First-principles data

We ran PBE+D3(BJ) on Zn2PCl (P3m1) and found that its unit-cell parameter a is 3.950 angstrom, its lattice parameter c is 6.513 angstrom, its density ρ is 3.721 g/cm³ and its average distance from each atom to its closest neighbor is 2.336 angstrom.
We ran PBEsol on InGa2P3 (No. 156) and found that its unit-cell parameter a is 3.945 angstrom, its lattice parameter c is 9.709 angstrom, its density ρ is 4.406 g/cm³, its average distance from each atom to its closest neighbor is 2.380 angstrom, its shortest bond length from Ga to its first coordination sphere is 2.344 angstrom and its longest Ga–X distance (X = first-shell neighbor) is 2.397 angstrom.
We ran PBE on PtPdTe2Se2 (No. 6) (at p = 1.5 GPa) and found that its unit-cell parameter a is 4.992 angstrom, its unit-cell parameter b is 3.940 angstrom, its lattice parameter c is 6.831 angstrom, its density ρ is 8.832 g/cm³, its average distance from each atom to its closest neighbor is 2.610 angstrom and its shortest bond length from Se to its first coordination sphere is 2.573 angstrom.
We ran PBEsol on TaNbN (No. 129) (biaxial ε∥ = -1%, (110) plane) and found that its unit-cell parameter a is 3.118 angstrom, its lattice parameter c is 7.832 angstrom, its density ρ is 12.56 g/cm³, its average distance from each atom to its closest neighbor is 2.186 angstrom, its shortest bond length from Nb to its first coordination sphere is 2.188 angstrom and its longest Nb–X distance (X = first-shell neighbor) is 2.188 angstrom.
When W3MoSe5Te3 (P3m1) is calculated with rev-vdW-DF2, the unit-cell parameter a is 3.392 angstrom, the lattice parameter c is 26.96 angstrom, the density ρ is 8.807 g/cm³, the average distance from each atom to its closest neighbor is 2.613 angstrom, the shortest bond length from Te to its first coordination sphere is 2.721 angstrom and the longest Te–X distance (X = first-shell neighbor) is 2.729 angstrom.
When Ga2NP (No. 156) (biaxial ε∥ = -2.4%, (0001) plane) is calculated with PBEsol, the unit-cell parameter a is 3.419 angstrom, the lattice parameter c is 5.908 angstrom, the density ρ is 5.122 g/cm³, the average distance from each atom to its closest neighbor is 2.047 angstrom, the shortest bond length from P to its first coordination sphere is 2.233 angstrom and the longest P–X distance (X = first-shell neighbor) is 2.352 angstrom.
Experimentally, CdSnO3 (perovskite type, Pnma) has a density of 7.615 g/cm³ (X-ray cell volume). When CdSnO3 (No. 12) is calculated with r2SCAN, the unit-cell parameter a is 12.10 angstrom, the unit-cell parameter b is 3.256 angstrom, the lattice parameter c is 7.270 angstrom, the density ρ is 6.767 g/cm³, the average distance from each atom to its closest neighbor is 2.055 angstrom and the conventional unit cell angle β is 107.0 °.
We ran PBE on LaLuAl2O6 (No. 123) (at p = 1.5 GPa) and found that its unit-cell parameter a is 3.732 angstrom, its lattice parameter c is 7.459 angstrom, its density ρ is 7.414 g/cm³, its average distance from each atom to its closest neighbor is 2.005 angstrom, its shortest bond length from Lu to its first coordination sphere is 2.588 angstrom and its longest Lu–X distance (X = first-shell neighbor) is 2.639 angstrom.